Simulation summary

According to DFT (r2SCAN), the (100) surface of LaAgCuGe2 [I-4m2] (4.3 Å film) has a mean nearest-neighbour (NN) spacing of 2.599 Å, a slab thickness d between the centres of the outermost atoms of 3.142 Å and a shortest nearest-neighbor distance of 2.415 Å.
According to DFT (r2SCAN), the (10-10) surface of Ca6NiAs2 [P-62m] (20.4 Å film) has a mean nearest-neighbour (NN) spacing of 2.997 Å, a slab thickness d between the centres of the outermost atoms of 19.21 Å and a shortest nearest-neighbor distance of 2.874 Å.
At the DFT (r2SCAN) level, the (010) Sr<sub>2</sub>PdAuIn<sub>4</sub> surface [Amm2] (thickness t = 11.4 Å) shows a mean nearest-neighbour (NN) spacing of 2.897 Å, a slab thickness d between the centres of the outermost atoms of 9.335 Å and a shortest nearest-neighbor distance of 2.736 Å.
At the DFT (PBEsol) level, the (100) Nb<sub>3</sub>AsP<sub>2</sub> surface [Fdd2] (thickness t = 3.6 Å) shows a mean nearest-neighbour (NN) spacing of 2.500 Å, a slab thickness d between the centres of the outermost atoms of 3.182 Å and a shortest nearest-neighbor distance of 2.441 Å.
At the DFT (r2SCAN) level, the (0001) TaSn<sub>2</sub> surface [P6<sub>4</sub>22] (thickness t = 12.3 Å) shows a mean nearest-neighbour (NN) spacing of 2.826 Å, a slab thickness d between the centres of the outermost atoms of 10.33 Å and a shortest nearest-neighbor distance of 2.739 Å.
According to DFT (r2SCAN), the (100) K<sub>2</sub>AgVSe<sub>4</sub> surface [Fddd] (thickness t = 7.3 Å) has a mean nearest-neighbour (NN) spacing of 2.604 Å, a slab thickness d between the centres of the outermost atoms of 7.094 Å and a shortest nearest-neighbor distance of 2.250 Å.
According to DFT (r2SCAN), the (110) Cr<sub>5</sub>Al surface [P4/mmm] (thickness t = 8.1 Å) (remark: doubtful) has a mean nearest-neighbour (NN) spacing of 2.552 Å, a slab thickness d between the centres of the outermost atoms of 6.588 Å and a shortest nearest-neighbor distance of 2.525 Å.
According to DFT (r2SCAN), the (010) NiAu<sub>5</sub>Cu<sub>6</sub> surface [Cmmm] (thickness t = 5.8 Å) has a mean nearest-neighbour (NN) spacing of 2.579 Å, a slab thickness d between the centres of the outermost atoms of 4.044 Å and a shortest nearest-neighbor distance of 2.512 Å.